Computed values

Compound & Space group & System & Theory & Remark & Directional harmonic mean hole mass ⟨1/mh*⟩⁻¹ [m_e] \\
\hline
Ta2Sr2O7 & Cmc2_1, no. 36 & -1.5% axial strain in the [010] direction & r²SCAN & doubtful & 2.307 \\